formula; space group; system; method; result
YMn4Al8; I4/mmm; (101) surface, ending in half a plane of Al over Al and Mn2Al2 and, on the other side, ending in half a plane of Al over YMn2Al2; r²SCAN; "mean E_surf 1.62 J m⁻²; mean tensile surface stress τ (in-plane average) 0.2 N/m"
HoCo₃Cu₂; P6/mmm; (0001) surface plane, outermost layer HoCu₂, subsurface 3 Co and, on the other side, outermost layer 3 Co, subsurface HoCu₂; r²SCAN; "mean E_surf 2.02 J m⁻²; mean tensile surface stress τ (in-plane average) 0.7 N/m"
NdPt₂B; P6₂22; (101̄0) surface plane, outermost layer half a plane of Pt, subsurface NdB and, on the other side, outermost layer half a plane of Pt, subsurface Pt; r²SCAN; "mean E_surf 1.61 J m⁻²; mean tensile surface stress τ (in-plane average) 1.3 N/m"
VB₃; C2/m; (001) surface plane, outermost layer B, subsurface B and, on the other side, outermost layer B, subsurface V; r²SCAN; "mean E_surf 2.87 J m⁻²; mean tensile surface stress τ (in-plane average) 0.5 N/m"
Ca₁₀Pt₇Si₃; P6₃/mcm; (101̄0) surface plane, outermost layer Ca₂Pt₃Si, subsurface 2 Ca and, on the other side, outermost layer 2 Ca, subsurface Si; r²SCAN; "mean E_surf 0.95 J m⁻²; mean tensile surface stress τ (in-plane average) 0.9 N/m"
Y3Si6N11; P4bm; (110) surface, ending in Y2Si2N4 over 2 N and, on the other side, ending in 2 N over 2 Si; r²SCAN; "mean E_surf 2.44 J m⁻²; mean tensile surface stress τ (in-plane average) -0.3 N/m"
Y7In3N2; Cmmm; (001) surface, ending in Y2In3 over Y5N2 and, on the other side, ending in Y5N2 over Y2In3; r²SCAN; "mean E_surf 1.21 J m⁻²; mean tensile surface stress τ (in-plane average) 1.6 N/m"
BaSr3O4; Pm-3m; (100) surface, ending in BaSrO2 over Sr2O2 and, on the other side, ending in Sr2O2 over BaSrO2; r²SCAN; "mean E_surf 0.49 J m⁻²; mean tensile surface stress τ (in-plane average) 1.8 N/m"
LaAl; Cmcm; (110) surface plane, outermost layer La, subsurface La and, on the other side, outermost layer Al, subsurface La; r²SCAN; "mean E_surf 1.11 J m⁻²; mean tensile surface stress τ (in-plane average) 0.9 N/m"
La3Ru4Sn13; Pm-3n; (111) surface, ending in 3 Sn over Sn and, on the other side, ending in 3 Sn over La3Ru4; r²SCAN; "mean E_surf 1.14 J m⁻²; mean tensile surface stress τ (in-plane average) 0.7 N/m"
Ag₂MnTeO₆; R3; (0001) surface plane, outermost layer Ag, subsurface 3 O and Te and, on the other side, outermost layer Ag, subsurface 3 O and Mn; r2SCAN+U; "mean E_surf 0.47 J m⁻²; mean tensile surface stress τ (in-plane average) -1.1 N/m"
BaRhGe3; I4mm; (101) surface, ending in half a plane of Ba over Ge and Rh and, on the other side, ending in half a plane of Ba over Ge and Ge; r²SCAN; "mean E_surf 0.94 J m⁻²; mean tensile surface stress τ (in-plane average) 1.8 N/m"
LaZn₂GaAl; Imm2; (001) surface plane, outermost layer La, subsurface Ga and, on the other side, outermost layer Zn, subsurface ZnAl; r²SCAN; "mean E_surf 1.37 J m⁻²; mean tensile surface stress τ (in-plane average) 0.2 N/m"
Hf₂Ti₂N₃; C2/m; (100) surface plane, outermost layer Hf, subsurface Ti and, on the other side, outermost layer N, subsurface Hf; r²SCAN; "mean E_surf 2.80 J m⁻²; mean tensile surface stress τ (in-plane average) 0.1 N/m"
LaRhPd; Imma; (101) surface plane, outermost layer Pd, subsurface La and, on the other side, outermost layer La, subsurface Rh₂Pd; r²SCAN; "mean E_surf 1.27 J m⁻²; mean tensile surface stress τ (in-plane average) 2.3 N/m"
Cu₃In₂GaSe₆; C2; (001) surface plane, outermost layer Se, subsurface CuIn and, on the other side, outermost layer CuInSe, subsurface Se; r²SCAN; "mean E_surf 0.41 J m⁻²; mean tensile surface stress τ (in-plane average) 0.4 N/m"
La₃Co₂Ga₃; C2/m; (001) surface plane, outermost layer Ga, subsurface La and, on the other side, outermost layer La, subsurface Co; r²SCAN; "mean E_surf 0.95 J m⁻²; mean tensile surface stress τ (in-plane average) 0.6 N/m"
La3Co2Zn2; C2/m; (100) surface, ending in half a plane of La over half a plane of Co and Co and, on the other side, ending in half a plane of Co over half a plane of La and Zn; r²SCAN; "mean E_surf 1.13 J m⁻²; mean tensile surface stress τ (in-plane average) 1.0 N/m"
BiCr3(BO3)4; R32; (10-11) surface, ending in O over O and B and, on the other side, ending in O over O and Cr; r2SCAN+U; "mean E_surf 1.02 J m⁻²; E − E_VBM of occupied surface states 0.38 eV; onset of empty surface states below the bulk CB edge 0.96 eV; mean tensile surface stress τ (in-plane average) 1.5 N/m"
ScZr₉O₂₀; P1; (110) surface plane, outermost layer 5 O, subsurface ScZr₄ and, on the other side, outermost layer 5 O, subsurface 5 Zr; r²SCAN; "mean E_surf 1.14 J m⁻²; mean tensile surface stress τ (in-plane average) 0.8 N/m"
ordered GaSb₀.₁₂₅As₀.₈₇₅; F4̄3m; (110) surface plane, outermost layer Ga₄As₄, subsurface Ga₄SbAs₃ and, on the other side, outermost layer Ga₄SbAs₃, subsurface Ga₄As₄; r²SCAN; "mean E_surf 0.66 J m⁻²; mean tensile surface stress τ (in-plane average) 0.6 N/m"
β-pyrochlore RbOs₂O₆; -; (210) surface plane, outermost layer RbO₂, subsurface O and Os₂O₂ and, on the other side, outermost layer O, subsurface Os₂O₂; r²SCAN; "mean E_surf 0.79 J m⁻²; mean tensile surface stress τ (in-plane average) -0.3 N/m"
ScMnFe; Imma; (101) surface plane, outermost layer Sc, subsurface Mn and, on the other side, outermost layer MnFe₂, subsurface Sc; r²SCAN; "mean E_surf 1.76 J m⁻²; mean tensile surface stress τ (in-plane average) -0.5 N/m"
Co₂VGa; Fm3̄m; (100) surface plane, outermost layer VGa, subsurface 2 Co and, on the other side, outermost layer 2 Co, subsurface VGa; r²SCAN; "mean E_surf 2.82 J m⁻²; mean tensile surface stress τ (in-plane average) 3.0 N/m"
Ba₄Nb₃O₁₂; P6₃mc; (101̄0) surface plane, outermost layer half a plane of O, subsurface Ba₃Nb₂O₃, 4 O, Ba₃Nb₂O₃, 6 O and Ba₂Nb₂O₂ and, on the other side, outermost layer half a plane of O, subsurface Ba₂Nb₂O₂, 6 O and Ba₃Nb₂O₃; r²SCAN; "mean E_surf 0.79 J m⁻²; mean tensile surface stress τ (in-plane average) 0.0 N/m"
MnNb₄S₈; P6₃/mmc; (0001) surface plane, outermost layer Mn, subsurface 4 S and, on the other side, outermost layer 4 S, subsurface 4 Nb; r²SCAN; "mean E_surf 0.53 J m⁻²; mean tensile surface stress τ (in-plane average) -0.1 N/m"
Ba₂TiVO₆; I4/mmm; (110) surface plane, outermost layer Ba₂O₂, subsurface TiVO₄ and, on the other side, outermost layer TiVO₄, subsurface Ba₂O₂; r2SCAN+U; "mean E_surf 1.00 J m⁻²; E − E_VBM of occupied surface states 0.49 eV; mean tensile surface stress τ (in-plane average) -0.1 N/m"
TiAu₂; I4/mmm; (101) surface plane, outermost layer half a plane of Au, subsurface Au and, on the other side, outermost layer half a plane of Au, subsurface Ti; r²SCAN; "mean E_surf 1.87 J m⁻²; mean tensile surface stress τ (in-plane average) 1.1 N/m"
AgCu3V4O12; Im-3; (110) surface, ending in 2 O over O and, on the other side, ending in 2 O over Cu2V2O2; r²SCAN; "mean E_surf 0.78 J m⁻²; mean tensile surface stress τ (in-plane average) 0.3 N/m"
ScMn₄Al₈; I4/mmm; (100) surface plane, outermost layer Al, subsurface Al and 4 Mn and, on the other side, outermost layer ScAl₄, subsurface Al; r²SCAN; "mean E_surf 1.59 J m⁻²; mean tensile surface stress τ (in-plane average) 0.3 N/m"
Pb₃SnTe₄; Pm3̄m; (210) surface plane, outermost layer half a plane of Pb₂Te₂, subsurface PbSnTe₂; r2SCAN+rVV10; "mean E_surf 0.44 J m⁻²; mean tensile surface stress τ (in-plane average) 0.1 N/m"
Ti₄C₃N; Pm3̄m; (100) surface plane, outermost layer Ti₂C₂, subsurface Ti₂CN and, on the other side, outermost layer Ti₂CN, subsurface Ti₂C₂; r²SCAN; "mean E_surf 1.67 J m⁻²; mean tensile surface stress τ (in-plane average) 3.5 N/m"